DFT (r2SCAN) run on Ba₂P₂TeO₉ [#2], for T = 300 K finished: cubic-to-harmonic force ratio in percent at classical thermal displacements = 13, percentage share of four-phonon interactions in the scattering of heat-conducting phonons = 26, percentage contribution of tunneling to thermal conductivity = 19